Relaxed structures from a DFT study of Sb on Ga's site in Ga3AlAs4 (P-43m)

They can include metastable forms and reference structures, such as a clean host or a free molecule. Learned potentials proposed many of the starting structures, and made any amorphous part.

A periodic cell (Al6As24Ga17Sb, charge +2), relaxed in r2SCAN:
48
Lattice="-5.6712 -5.6712 5.6712 -5.6712 5.6712 5.6712 -5.6712 0 -11.3425" pbc="T T T"
As -7.193 1.335 -6.999
Ga -8.458 -2.775 -5.715
Al -5.611 -0.018 -5.643
Ga -8.553 2.898 -5.627
As -9.816 -4.337 -4.342
As -7.06 -1.417 -4.254
As -9.932 1.417 -4.245
As -4.246 1.42 -4.234
Ga -8.448 0.042 -2.881
Sb -11.341 -2.84 -2.836
Ga -2.832 -0.019 -2.836
Ga -5.662 2.829 -2.821
Ga -11.34 2.85 -2.836
As -4.249 -1.414 -1.416
As -12.748 1.418 -1.425
As -7.082 1.422 -1.406
As -9.918 4.24 -1.413
As -9.82 -1.336 -1.332
Ga -8.451 -2.894 0.046
Al -11.374 0.036 0.04
Al -5.672 -0.01 -0.011
Al -0.057 -0.019 -0.026
Ga -8.497 2.833 0.009
As -12.746 -1.42 1.431
As -7.08 -1.408 1.418
As -9.906 1.412 1.417
As -4.285 1.42 1.417
As -7.089 4.255 1.416
Ga -5.676 -2.841 2.819
Ga -8.504 -0.012 2.835
Ga -2.881 -0.035 2.771
Ga -11.31 2.832 2.836
Ga -5.698 2.832 2.834
Ga -14.128 -0.034 2.902
As -7.089 -4.25 4.234
As -4.264 -1.419 4.244
As -9.93 -1.407 4.252
As -12.723 1.421 4.255
As -7.103 1.413 4.254
As -4.279 4.255 4.254
Ga -8.561 -2.894 5.623
Al -5.637 0.037 5.634
Al -11.337 -0.01 5.684
Ga -8.514 2.834 5.661
As -7.19 -1.336 7.003
As -9.926 1.423 7.078
As -7.091 4.239 7.085
Ga -8.56 0.043 8.552

A periodic cell (Al6As24Ga17Sb), relaxed in r2SCAN with forces of up to 0.11 eV/Å left:
48
Lattice="-5.6712 -5.6712 5.6712 -5.6712 5.6712 5.6712 -5.6712 0 -11.3425" pbc="T T T"
As -7.246 1.22 -6.933
Ga -8.467 -2.823 -5.687
Ga -8.545 2.848 -5.657
Al -5.646 -0.042 -5.624
As -9.779 -4.44 -4.408
As -7.07 -1.433 -4.222
As -9.94 1.424 -4.239
Ga -8.451 0.052 -2.851
Sb -11.332 -2.849 -2.82
Ga -5.662 -2.837 -2.792
Ga -2.838 -0.026 -2.838
Ga -11.341 2.85 -2.836
As -4.254 -1.414 -1.392
As -12.741 1.424 -1.434
As -7.054 1.45 -1.422
As -9.919 4.254 -1.42
As -9.761 -1.232 -1.246
Ga -8.461 -2.835 0.042
Al -5.679 0.001 -0.004
Al -11.352 0.05 0.046
Ga -8.508 2.831 -0.009
As -9.906 -4.258 1.42
As -12.73 -1.451 1.401
As -7.068 -1.399 1.45
As -1.421 -1.419 1.417
As -4.258 1.41 1.397
As -9.927 1.45 1.437
As -7.088 4.253 1.396
Ga -11.312 -2.834 2.819
Ga -5.691 -2.843 2.849
Ga -14.117 -0.052 2.849
Ga -2.899 -0.057 2.814
Ga -8.5 0.025 2.833
Ga -5.673 2.832 2.795
As -7.105 -4.261 4.244
As -9.936 -1.393 4.221
As -7.079 1.447 4.24
As -4.267 4.238 4.223
As -4.282 -1.454 4.269
As -12.755 1.41 4.272
Ga -8.548 -2.839 5.625
Al -5.66 0.04 5.634
Al -5.697 5.631 5.623
Al -11.338 -0.002 5.675
Ga -8.503 2.831 5.675
As -7.231 -1.266 6.94
As -9.95 1.444 7.088
Ga -8.553 0.045 8.519

A periodic cell (Al6As24Ga17Sb, charge +1, atomic moments summing to 0.6 μB), relaxed in r2SCAN:
48
Lattice="-5.6712 -5.6712 5.6712 -5.6712 5.6712 5.6712 -5.6712 0 -11.3425" pbc="T T T"
As -7.21 1.287 -6.97
Ga -8.451 -2.798 -5.699
Al -5.626 -0.024 -5.632
Ga -8.541 2.874 -5.642
As -9.79 -4.39 -4.382
As -7.058 -1.42 -4.233
As -9.926 1.423 -4.24
As -12.757 4.247 -4.249
Ga -8.441 0.053 -2.86
Sb -11.314 -2.833 -2.823
Ga -2.827 -0.016 -2.836
Ga -11.33 2.852 -2.832
As -4.242 -1.407 -1.399
As -12.735 1.424 -1.428
As -7.058 1.442 -1.412
As -9.913 4.255 -1.413
As -9.777 -1.27 -1.271
Al -5.668 0 -0.003
Ga -8.496 2.837 0
Ga -8.445 -2.86 0.052
Al -11.357 0.053 0.052
As -9.905 -4.251 1.432
As -12.73 -1.434 1.419
As -7.064 -1.399 1.439
As -9.91 1.441 1.434
As -4.265 1.42 1.411
As -7.084 4.256 1.41
Ga -11.311 -2.831 2.84
Ga -5.672 -2.836 2.841
Ga -8.495 0.011 2.837
Ga -2.884 -0.041 2.795
Ga -5.678 2.836 2.821
Ga -14.117 -0.04 2.872
Ga -11.315 2.843 2.866
As -7.089 -4.251 4.243
As -9.924 -1.393 4.243
As -4.265 4.25 4.243
As -4.263 -1.432 4.263
As -12.735 1.419 4.267
As -7.084 1.432 4.251
Ga -8.547 -2.865 5.627
Al -5.644 0.04 5.639
Al -5.709 5.641 5.637
Al -11.334 -0.001 5.683
Ga -8.501 2.835 5.671
As -7.204 -1.302 6.978
As -9.931 1.438 7.086
Ga -8.549 0.046 8.538

A periodic cell (Al6As24Ga17Sb, charge -2), relaxed in r2SCAN with forces of up to 0.16 eV/Å left:
48
Lattice="-5.6712 -5.6712 5.6712 -5.6712 5.6712 5.6712 -5.6712 0 -11.3425" pbc="T T T"
As -7.152 1.333 -7.023
Ga -8.485 -2.792 -5.77
Ga -8.471 2.928 -5.681
Al -5.711 -0.047 -5.635
As -9.896 1.425 -4.32
As -4.242 1.393 -4.279
As -12.729 -1.397 -4.167
As -7.149 -1.425 -4.203
Ga -11.294 2.827 -2.906
Sb -10.716 -3.434 -2.751
Ga -5.682 -2.817 -2.816
Ga -8.552 0.039 -2.799
Ga -2.819 0.009 -2.848
As -12.71 1.465 -1.507
As -7.066 -4.198 -1.352
As -4.255 -1.392 -1.427
As -7.074 1.421 -1.423
As -9.962 4.2 -1.369
As -9.908 -1.295 -1.265
Al -5.678 0.001 -0.01
Ga -8.52 2.796 0.008
Ga -8.489 -2.773 0.053
Al -11.457 0.04 0.065
As -14.991 0.786 0.718
As -1.415 -1.4 1.393
As -9.961 1.433 1.443
As -4.224 1.401 1.352
As -7.089 4.23 1.406
As -12.808 -1.376 1.543
As -7.082 -1.359 1.467
Ga -11.335 -2.856 2.782
Ga -5.685 -2.806 2.84
Ga -2.868 -0.014 2.819
Ga -5.651 2.769 2.767
Ga -8.552 0.016 2.863
Ga -14.426 0.236 3.048
As -4.279 4.206 4.145
As -7.117 -4.204 4.244
As -7.107 1.438 4.236
As -9.949 -1.432 4.256
As -4.306 -1.376 4.256
Al -5.713 5.628 5.545
Ga -8.464 -2.724 5.716
Al -11.345 -0.001 5.677
Al -5.758 0.012 5.701
Ga -8.517 2.855 5.659
As -9.964 1.462 7.072
Ga -8.512 0.038 8.44

A periodic cell (Al6As24Ga17Sb, charge -1, atomic moments summing to 0.5 μB), relaxed in r2SCAN with forces of up to 0.16 eV/Å left:
48
Lattice="-5.6712 -5.6712 5.6712 -5.6712 5.6712 5.6712 -5.6712 0 -11.3425" pbc="T T T"
As -7.066 -1.397 -9.919
As -7.26 1.171 -6.789
Ga -8.444 -2.781 -5.677
Al -5.598 -0.054 -5.572
Ga -8.525 2.882 -5.626
As -9.668 -4.417 -4.365
As -7.054 -1.425 -4.187
As -9.922 1.457 -4.232
Sb -11.816 -3.31 -3.264
Ga -8.528 -0.008 -2.796
Ga -2.798 0.003 -2.819
Ga -11.336 2.852 -2.831
As -10.008 -1.48 -1.524
As -7.067 -4.238 -1.37
As -4.233 -1.413 -1.416
As -7.062 1.426 -1.42
As -12.727 1.452 -1.409
As -9.894 4.258 -1.413
Ga -8.542 -2.759 -0.048
Al -16.974 0.013 0.002
Al -11.277 -0.013 -0.046
Al -5.639 0.022 -0.001
Ga -8.477 2.84 -0.004
As -9.86 -4.244 1.425
As -12.69 -1.426 1.402
As -7.095 -1.378 1.396
As -9.916 1.436 1.401
As -4.203 1.441 1.409
As -7.062 4.284 1.392
Ga -11.319 -2.857 2.806
Ga -5.722 -2.814 2.827
Ga -8.504 0.028 2.815
Ga -5.644 2.87 2.779
Ga -14.053 -0.052 2.884
Ga -2.863 -0.044 2.861
Ga -11.332 2.807 2.865
As -9.953 -1.387 4.205
As -7.068 1.484 4.186
As -7.074 -4.233 4.277
As -4.306 -1.441 4.273
Ga -8.514 -2.76 5.637
Al -5.645 0.118 5.611
Al -11.31 0.027 5.674
Ga -8.473 2.849 5.67
As -7.247 -1.102 6.901
As -9.946 1.487 7.094
Ga -8.545 0.117 8.53
As -9.908 -1.408 9.891

A periodic cell (Al6As24Ga17Sb, charge -1, atomic moments summing to 0.4 μB), relaxed in r2SCAN with forces of up to 0.11 eV/Å left:
48
Lattice="-5.6712 -5.6712 5.6712 -5.6712 5.6712 5.6712 -5.6712 0 -11.3425" pbc="T T T"
As -7.302 1.209 -6.996
Ga -8.456 -2.835 -5.751
Al -5.677 -0.027 -5.692
Ga -8.537 2.849 -5.699
As -9.703 -4.562 -4.595
As -7.086 -1.433 -4.255
As -9.927 1.418 -4.289
As -12.715 -1.435 -4.243
Ga -2.84 -0.027 -2.886
Ga -8.439 0.085 -2.875
Ga -11.322 2.824 -2.88
Ga -5.672 -2.82 -2.814
Sb -10.985 -3.195 -2.611
As -12.728 1.422 -1.481
As -7.027 1.458 -1.453
As -9.92 4.25 -1.459
As -7.114 -4.253 -1.446
As -4.246 -1.417 -1.422
As -9.732 -1.12 -1.237
Ga -8.479 -2.795 -0.007
Al -5.667 -0.006 -0.031
Al -11.342 0.09 0.035
Ga -8.509 2.821 -0.041
As -4.234 1.401 1.346
As -9.908 -4.265 1.357
As -12.689 -1.472 1.364
As -7.051 -1.406 1.425
As -9.923 1.469 1.446
As -7.081 4.237 1.37
Ga -5.679 -2.867 2.815
Ga -11.269 -2.84 2.8
Ga -14.115 -0.074 2.782
Ga -2.924 -0.09 2.771
Ga -8.492 0.01 2.814
Ga -5.649 2.799 2.755
As -7.112 -4.27 4.208
As -4.301 -1.467 4.243
As -9.897 -1.406 4.232
As -7.062 1.419 4.215
As -4.252 4.214 4.151
Al -5.707 5.582 5.537
Al -11.35 -0.002 5.631
Ga -8.5 2.808 5.636
Ga -8.463 -2.804 5.659
Al -5.697 -0.015 5.656
As -7.09 4.23 7.049
As -9.936 1.413 7.052
Ga -8.493 -0.006 8.442

A periodic cell (Al6As24Ga17Sb, charge -2), relaxed in r2SCAN with forces of up to 0.21 eV/Å left:
48
Lattice="-5.6712 -5.6712 5.6712 -5.6712 5.6712 5.6712 -5.6712 0 -11.3425" pbc="T T T"
Ga -8.539 -0.095 -8.434
As -7.068 1.315 -7.175
As -9.873 4.21 -7.073
As -9.89 -1.53 -7.016
Ga -8.362 -2.961 -5.712
Al -5.709 -0.03 -5.694
Ga -8.4 2.741 -5.731
Al -11.342 5.587 -5.663
As -9.822 -4.375 -4.345
As -7.011 -1.515 -4.272
As -9.91 1.439 -4.324
As -4.281 1.366 -4.231
As -12.76 4.208 -4.221
Ga -8.907 -0.468 -3.178
Sb -10.823 -2.335 -2.876
Ga -2.865 -0.059 -2.833
Ga -11.279 2.818 -2.845
Ga -5.637 -2.834 -2.74
As -12.65 1.311 -1.48
As -7.095 1.388 -1.526
As -9.891 4.231 -1.396
As -4.26 -1.41 -1.33
As -9.14 -0.79 -0.77
Al -5.763 0.032 0.003
Ga -8.43 2.772 -0.021
Ga -8.456 -2.916 0.116
Al -11.248 -0.013 0.06
As -12.687 -1.471 1.379
As -7.072 4.235 1.426
As -6.991 -1.489 1.525
As -4.27 1.349 1.452
As -9.902 1.474 1.507
Ga -14.125 -0.092 2.815
Ga -8.454 -0.005 2.834
Ga -5.632 2.835 2.835
Ga -5.637 -2.901 2.94
Ga -11.302 -2.825 2.909
As -7.061 1.433 4.242
As -7.098 -4.342 4.273
As -9.866 -1.399 4.271
As -12.753 1.368 4.272
Al -5.65 0 5.637
Ga -8.538 -2.934 5.673
Al -11.323 -0.025 5.686
Ga -8.494 2.804 5.695
As -7.147 -1.394 6.971
As -9.923 1.398 7.114
Ga -8.5 -0.041 8.489

A periodic cell (Al6As24Ga17Sb, charge -2), relaxed in r2SCAN with forces of up to 0.16 eV/Å left:
48
Lattice="-5.6712 -5.6712 5.6712 -5.6712 5.6712 5.6712 -5.6712 0 -11.3425" pbc="T T T"
As -7.785 0.83 -6.539
Al -5.541 0.174 -5.845
Ga -8.509 -2.757 -5.656
Ga -8.603 2.906 -5.655
As -9.833 -4.34 -4.323
As -12.663 -1.393 -4.252
As -6.972 -1.366 -4.31
As -10.005 1.474 -4.215
Ga -8.437 0.069 -2.935
Ga -5.716 -2.843 -2.837
Ga -2.853 -0.005 -2.84
Ga -11.388 2.839 -2.783
Sb -11.25 -3.467 -2.186
As -7.117 -4.257 -1.421
As -4.266 -1.428 -1.429
As -9.784 -1.272 -1.41
As -12.806 1.431 -1.393
As -7.045 1.442 -1.443
As -9.883 4.234 -1.447
Ga -8.479 -2.766 -0.001
Al -11.293 0.048 -0.04
Al -5.646 0.023 -0.018
Ga -8.49 2.824 -0.027
As -4.243 1.489 1.347
As -9.88 -4.208 1.427
As -12.68 -1.436 1.354
As -7.032 -1.395 1.433
As -1.415 -1.399 1.411
As -9.914 1.446 1.42
As -7.091 4.282 1.385
Ga -2.957 -0.038 2.747
Ga -5.706 -2.895 2.84
Ga -11.293 -2.816 2.826
Ga -14.114 -0.057 2.779
Ga -8.475 0.035 2.813
Ga -5.657 2.88 2.792
As -4.343 -1.464 4.22
As -9.905 -1.367 4.229
As -7.066 1.481 4.205
As -7.13 -4.268 4.262
Al -11.342 0.025 5.644
Al -5.71 0.036 5.642
Ga -8.495 2.854 5.649
Ga -8.438 -2.706 5.67
As -9.932 1.438 7.055
Ga -8.449 0.02 8.395
As -9.914 -1.353 9.853
Al -11.337 0.005 11.31

A periodic cell (Al6As24Ga17Sb, charge -1, atomic moments summing to 0.4 μB), relaxed in r2SCAN:
48
Lattice="-5.6712 -5.6712 5.6712 -5.6712 5.6712 5.6712 -5.6712 0 -11.3425" pbc="T T T"
As -7.086 -1.411 -9.922
As -7.295 1.174 -6.888
Ga -8.46 -2.826 -5.69
Ga -8.541 2.851 -5.653
Al -5.653 -0.042 -5.612
As -9.714 -4.51 -4.475
As -7.081 -1.43 -4.202
As -9.937 1.439 -4.237
Sb -11.275 -3.069 -2.784
Ga -5.667 -2.818 -2.777
Ga -2.827 -0.009 -2.835
Ga -8.454 0.077 -2.831
Ga -11.332 2.851 -2.833
As -7.102 -4.239 -1.394
As -4.245 -1.397 -1.389
As -12.731 1.439 -1.431
As -7.04 1.464 -1.415
As -9.913 4.265 -1.417
As -9.786 -1.197 -1.263
Ga -8.487 -2.788 0.029
Al -5.662 0.017 0.007
Ga -8.504 2.843 -0.003
Al -11.328 0.078 0.055
As -9.901 -4.254 1.411
As -12.698 -1.457 1.396
As -7.067 -1.382 1.446
As -4.226 1.427 1.394
As -7.081 4.271 1.397
As -9.923 1.475 1.462
Ga -11.29 -2.83 2.826
Ga -14.091 -0.059 2.842
Ga -2.915 -0.067 2.826
Ga -8.496 0.028 2.84
Ga -5.659 2.841 2.78
Ga -5.696 -2.828 2.851
As -9.923 -1.381 4.241
As -7.07 1.464 4.225
As -7.096 -4.251 4.256
As -4.3 -1.453 4.287
Al -5.681 0.058 5.644
Al -5.686 5.619 5.603
Ga -8.501 -2.789 5.652
Al -11.339 0.019 5.67
Ga -8.492 2.841 5.675
As -7.173 -1.26 6.997
As -9.949 1.46 7.09
Ga -8.537 0.062 8.502
As -9.922 -1.435 9.87

A periodic cell (Al12As48Ga35Sb, charge +2), relaxed in r2SCAN:
96
Lattice="5.6712 11.3425 5.6712 5.6712 5.6712 -11.3425 -5.6712 11.3425 -5.6712" pbc="T T T"
Ga 2.888 16.96 -14.118
As 4.243 12.76 -12.761
As 1.411 15.576 -12.759
Ga 2.848 14.179 -11.328
Al 0.048 16.976 -11.301
Ga 2.884 19.794 -11.292
As 4.159 10.013 -10.016
As 1.411 12.763 -9.931
As -1.427 15.597 -9.928
As 4.258 15.602 -9.922
As 1.417 18.43 -9.904
As 4.26 21.276 -9.921
Sb 5.673 8.511 -8.505
Ga 0.003 14.188 -8.506
Ga 5.674 14.195 -8.503
Ga 2.845 17.006 -8.492
Ga 5.671 19.838 -8.509
Ga 0.004 19.855 -8.488
Ga 2.834 22.677 -8.497
Ga 5.67 25.494 -8.509
Ga 2.787 11.388 -8.448
As 1.386 9.926 -7.087
As -1.416 12.757 -7.097
As 4.252 12.78 -7.085
As 1.416 15.597 -7.086
As 7.088 15.604 -7.086
As 4.253 18.435 -7.088
As 1.419 21.271 -7.08
As 7.077 21.279 -7.096
As 4.251 24.098 -7.086
As 4.151 6.999 -7.004
As 7.184 10.021 -6.997
Al -0.007 11.358 -5.658
Ga -2.788 14.237 -5.72
Ga 2.826 14.189 -5.658
Ga 8.494 14.175 -5.682
Al 0.018 17.028 -5.675
Al 5.654 17.005 -5.681
Al 11.293 16.97 -5.717
Ga 2.835 19.848 -5.671
Ga 8.453 19.795 -5.727
Al 5.663 22.683 -5.669
Ga 2.784 8.566 -5.62
Al 5.621 11.386 -5.625
As -1.411 9.917 -4.26
As -4.159 12.668 -4.343
As -1.389 15.6 -4.257
As 4.254 15.598 -4.253
As 9.927 15.577 -4.255
As 7.062 18.43 -4.259
As 4.25 21.272 -4.259
As 1.409 7.081 -4.249
As 4.252 9.93 -4.232
As 1.416 12.761 -4.25
As 7.099 12.759 -4.249
As 1.423 18.436 -4.25
Ga 8.447 16.958 -2.893
Ga -2.783 17.065 -2.892
Ga 2.849 5.684 -2.834
Ga 0.007 8.51 -2.824
Ga 2.831 11.358 -2.819
Ga 0.023 14.185 -2.827
Ga 5.661 14.174 -2.842
Ga 2.836 17.014 -2.837
Ga 5.644 19.847 -2.839
Ga 0.004 19.854 -2.844
Ga 2.832 22.689 -2.846
As 1.413 4.256 -1.439
As 4.26 7.09 -1.413
As 1.42 9.928 -1.414
As -1.391 12.756 -1.412
As 4.257 12.765 -1.412
As 1.425 15.604 -1.41
As 7.075 15.589 -1.408
As -1.409 18.438 -1.41
As 4.249 18.43 -1.415
As 1.429 21.267 -1.42
Al 0.05 5.715 -0.041
Ga 2.851 8.521 -0.007
Al 0.018 11.337 0.014
Al 5.67 11.344 -0.003
Ga 2.838 14.179 0.001
Ga 8.505 14.172 -0.004
Al 0.004 17.009 -0.003
Al 5.663 17.018 -0.004
Ga 2.833 19.841 0.002
As 1.419 7.111 1.416
As 4.26 9.93 1.416
As 1.423 12.763 1.419
As 7.088 12.758 1.41
As 4.253 15.602 1.411
As 1.417 18.425 1.412
Ga 2.83 11.333 2.824
Ga 5.671 14.178 2.809
Ga 2.835 17.009 2.826
As 4.256 12.762 4.234

A periodic cell (Al12As48Ga35Sb), relaxed in r2SCAN:
96
Lattice="5.6712 11.3425 5.6712 5.6712 5.6712 -11.3425 -5.6712 11.3425 -5.6712" pbc="T T T"
As 1.415 15.598 -12.768
Ga 2.838 14.176 -11.348
Al -0.005 16.965 -11.304
Ga 2.878 19.847 -11.306
As 4.126 10.048 -10.06
As 1.405 12.77 -9.947
As -1.419 15.563 -9.907
As 4.26 15.592 -9.935
As 1.414 18.426 -9.934
As 4.282 21.271 -9.911
Sb 5.689 8.473 -8.493
Ga -2.823 11.337 -8.513
Ga 2.801 11.376 -8.502
Ga 0.012 14.166 -8.518
Ga 5.676 14.179 -8.508
Ga 2.842 17.009 -8.518
Ga 5.675 19.835 -8.51
Ga 2.839 22.681 -8.508
Ga 5.675 25.511 -8.509
As 1.416 9.917 -7.095
As -1.374 12.743 -7.117
As 4.254 12.762 -7.09
As 1.421 15.594 -7.105
As 7.094 15.593 -7.089
As 4.259 18.419 -7.094
As 1.418 21.265 -7.092
As 7.072 21.258 -7.105
As 4.255 24.098 -7.089
As 4.057 6.903 -6.914
As 7.254 10.102 -6.94
Al -0.005 5.667 -5.662
Al 0.006 11.331 -5.674
Ga -2.773 14.179 -5.732
Ga 2.832 14.183 -5.678
Ga 8.512 14.173 -5.669
Al 0.005 17.001 -5.692
Al 5.668 17.001 -5.677
Ga 2.838 19.839 -5.684
Ga 8.472 19.824 -5.711
Al 5.673 22.677 -5.682
Ga 2.777 8.504 -5.618
Al 5.668 11.386 -5.634
As -4.072 12.581 -4.454
As -1.386 9.89 -4.267
As 4.251 9.925 -4.26
As 1.42 12.752 -4.264
As -1.405 15.594 -4.261
As 4.257 15.588 -4.258
As 9.933 15.596 -4.254
As 1.425 18.407 -4.282
As 7.077 18.422 -4.257
As 4.256 21.263 -4.271
As 1.39 7.073 -4.216
As 7.088 12.779 -4.227
Ga -2.776 17.069 -2.852
Ga 0.029 19.839 -2.872
Ga 2.842 5.659 -2.838
Ga -0.008 8.491 -2.821
Ga 5.672 8.507 -2.842
Ga -2.784 11.292 -2.844
Ga 2.823 11.328 -2.835
Ga 0.013 14.174 -2.841
Ga 5.646 14.163 -2.816
Ga 2.838 17.003 -2.845
Ga 8.444 16.951 -2.843
Ga 5.661 19.845 -2.842
As 1.431 21.237 -1.456
As 1.418 4.245 -1.421
As -1.43 7.093 -1.429
As 4.259 7.084 -1.427
As 1.409 9.916 -1.416
As 4.238 12.737 -1.415
As -1.417 12.762 -1.427
As 1.421 15.594 -1.416
As 7.047 15.565 -1.402
As 4.257 18.415 -1.423
As -1.376 18.461 -1.419
Al 0.003 22.629 -0.06
Al 0.011 5.7 -0.035
Ga 2.843 8.507 -0.01
Al -0.003 11.339 -0.01
Al 5.669 11.333 -0.005
Ga 2.831 14.164 0
Ga 8.502 14.168 -0.002
Al 0.009 17.013 -0.003
Ga 2.842 19.838 -0.011
As 1.422 7.093 1.41
As 4.259 9.918 1.409
As 1.411 12.746 1.41
As 7.089 12.745 1.413
As 4.248 15.587 1.413
As 1.424 18.428 1.413
Ga 2.835 11.334 2.824
Ga 5.674 14.169 2.825
Ga 2.832 17.002 2.832
As 4.258 12.748 4.243

A periodic cell (Al12As48Ga35Sb, charge +1, atomic moments summing to 0.6 μB), relaxed in r2SCAN:
96
Lattice="5.6712 11.3425 5.6712 5.6712 5.6712 -11.3425 -5.6712 11.3425 -5.6712" pbc="T T T"
As 4.241 12.766 -12.766
As 1.411 15.587 -12.759
Ga 2.842 14.18 -11.334
Al 0.02 16.97 -11.297
Ga 2.884 19.817 -11.293
As 4.129 10.043 -10.044
As 1.405 12.771 -9.935
As -1.427 15.579 -9.913
As 4.256 15.599 -9.922
As 1.414 18.428 -9.915
As 4.272 21.272 -9.91
Sb 5.672 8.495 -8.503
Ga 2.79 11.386 -8.473
Ga 0.003 14.178 -8.508
Ga 5.674 14.188 -8.502
Ga 2.84 17.008 -8.497
Ga 5.673 19.836 -8.505
Ga 0.002 19.853 -8.496
Ga 2.836 22.679 -8.5
Ga 5.671 25.504 -8.506
As 1.401 9.921 -7.088
As -1.396 12.748 -7.103
As 4.254 12.77 -7.085
As 1.415 15.593 -7.091
As 7.092 15.599 -7.084
As 4.254 18.428 -7.087
As 1.418 21.27 -7.082
As 7.073 21.27 -7.098
As 4.252 24.098 -7.085
As 7.221 10.055 -6.962
As 4.104 6.951 -6.95
Al 0.001 11.345 -5.663
Ga -2.783 14.206 -5.722
Ga 2.83 14.184 -5.666
Ga 8.504 14.175 -5.672
Al 0.008 17.014 -5.68
Al 5.661 17.005 -5.676
Ga 2.834 19.843 -5.674
Ga 8.463 19.813 -5.719
Al 5.667 22.681 -5.672
Ga 2.781 8.536 -5.614
Al 5.646 11.384 -5.628
As -4.111 12.621 -4.394
As -1.398 9.904 -4.261
As 1.417 12.759 -4.252
As -1.401 15.597 -4.256
As 4.254 15.594 -4.253
As 9.929 15.588 -4.251
As 1.422 18.418 -4.263
As 7.071 18.428 -4.256
As 4.251 21.269 -4.263
As 1.398 7.077 -4.23
As 4.251 9.928 -4.241
As 7.091 12.771 -4.234
Ga 8.448 16.961 -2.865
Ga -2.784 17.066 -2.866
Ga 0.017 19.847 -2.858
Ga 2.844 5.673 -2.831
Ga -0.001 8.501 -2.821
Ga -2.784 11.288 -2.807
Ga 2.825 11.344 -2.823
Ga 0.016 14.182 -2.829
Ga 5.652 14.17 -2.827
Ga 2.836 17.008 -2.837
Ga 5.651 19.847 -2.839
Ga 2.838 22.684 -2.841
As 1.414 4.251 -1.425
As 4.256 7.089 -1.415
As 1.412 9.922 -1.411
As -1.405 12.758 -1.417
As 4.246 12.751 -1.411
As 1.421 15.601 -1.409
As 7.062 15.58 -1.406
As 4.252 18.423 -1.416
As -1.392 18.452 -1.414
As 1.429 21.251 -1.435
Al 0.026 5.71 -0.036
Ga 2.843 8.514 -0.003
Al 0.005 11.337 0.006
Al 5.668 11.339 0
Ga 2.835 14.173 0.003
Ga 8.502 14.171 -0.003
Al 0.004 17.012 0
Al 5.663 17.013 0.005
Ga 2.837 19.84 0
As 1.417 7.1 1.417
As 4.257 9.925 1.416
As 1.415 12.757 1.415
As 7.088 12.752 1.413
As 4.251 15.595 1.416
As 1.419 18.426 1.417
Ga 2.83 11.337 2.826
Ga 5.672 14.174 2.821
Ga 2.833 17.006 2.833
As 4.257 12.754 4.242
Al 5.65 11.294 5.624

A periodic cell (Al12As48Ga35Sb, charge -1, atomic moments summing to 0.5 μB), relaxed in r2SCAN:
96
Lattice="5.6712 11.3425 5.6712 5.6712 5.6712 -11.3425 -5.6712 11.3425 -5.6712" pbc="T T T"
Ga 0.001 14.181 -14.168
As 4.239 12.783 -12.772
As 1.422 15.612 -12.755
As 4.245 24.096 -12.763
As 4.266 18.458 -12.72
Ga 2.759 19.917 -11.403
Al 5.68 5.694 -11.311
Ga 2.839 14.188 -11.335
Al 0.024 16.97 -11.258
Al 5.677 17.02 -11.33
Al 5.659 22.694 -11.336
As 4.089 10.167 -10.091
As 4.223 21.266 -9.955
As 1.396 12.789 -9.936
As 7.106 12.763 -9.9
As -1.423 15.567 -9.893
As 4.262 15.603 -9.914
As 1.435 18.445 -9.915
As 7.089 18.427 -9.912
As 7.086 24.108 -9.923
Sb 5.174 7.953 -9.039
Ga 0 8.509 -8.502
Ga -2.847 11.333 -8.483
Ga 2.799 11.42 -8.478
Ga 0.004 14.175 -8.509
Ga 5.679 14.183 -8.492
Ga 2.841 17.021 -8.494
Ga 5.631 19.853 -8.541
Ga 2.831 22.691 -8.518
Ga 8.49 22.687 -8.498
Ga 8.448 11.292 -8.43
As 6.952 9.806 -7.218
As 1.422 9.933 -7.082
As -1.372 12.747 -7.112
As 4.273 12.762 -7.061
As 1.417 15.597 -7.085
As 7.101 15.604 -7.067
As 4.263 18.431 -7.076
As 9.926 18.451 -7.065
As 1.419 21.275 -7.082
As 7.022 21.274 -7.129
As 4.242 24.109 -7.082
As 4.072 6.905 -6.815
Al -0.009 5.67 -5.657
Ga -2.847 8.521 -5.672
Al 0.008 11.343 -5.661
Al 5.731 11.285 -5.722
Ga -2.719 14.219 -5.71
Ga 2.842 14.184 -5.666
Al 0.011 17.02 -5.668
Al 5.684 17.024 -5.65
Ga 2.843 19.856 -5.666
Ga 8.457 19.89 -5.707
Al 5.661 22.694 -5.673
Ga 2.786 8.534 -5.585
Ga 8.521 14.17 -5.647
As -3.936 12.587 -4.426
As -1.376 9.893 -4.257
As 7.067 12.748 -4.262
As 1.429 18.427 -4.259
As 1.392 7.075 -4.211
As 4.263 9.95 -4.247
As 1.418 12.766 -4.246
As -1.399 15.638 -4.227
As 4.257 15.599 -4.246
As 9.926 15.609 -4.227
As 7.106 18.439 -4.233
As 4.256 21.28 -4.245
Ga 0.003 2.839 -2.819
Ga 2.842 5.666 -2.824
Ga -0.006 8.492 -2.823
Ga 5.67 8.51 -2.836
Ga -2.726 11.298 -2.791
Ga 2.824 11.335 -2.821
Ga 5.638 14.137 -2.831
Ga 0.002 14.184 -2.825
Ga 2.843 17.016 -2.826
Ga 8.46 16.965 -2.782
Ga 0.002 19.828 -2.838
As 1.427 4.257 -1.394
As 4.257 7.094 -1.41
As 1.407 9.918 -1.405
As 4.231 12.741 -1.395
As 7.022 15.547 -1.4
As 1.42 15.606 -1.401
As 4.255 18.438 -1.403
As 1.383 21.257 -1.419
Al 0.023 5.744 -0.03
Ga 2.837 8.508 0.016
Al 5.672 11.34 0.014
Ga 2.834 14.182 0.021
Ga 8.492 14.177 0.008
As 4.258 9.924 1.426
As 7.087 12.756 1.434
As 4.252 15.605 1.438
Ga 2.85 11.352 2.852
